Computed values

| Formula | Space group | Method | Result |
|---|---|---|---|
| TmPtGe2 | Immm | r2SCAN | density 11.19 g/cm³; energy above competing phases 34 meV/atom; states at Fermi level 0.26 per eV per atom |
| CsTlO2 | P63/mmc | r2SCAN | density 8.33 g/cm³ |
| K5Fe2P4 | I222 | r2SCAN | density 2.29 g/cm³; energy above competing phases 56 meV/atom; cohesive energy 2.88 eV/atom; states at Fermi level 0.33 per eV per atom |
| HgGa2O4 | Fd-3m | r2SCAN+rVV10 | density 8.24 g/cm³; energy above competing phases 42 meV/atom; cohesive energy 4.22 eV/atom |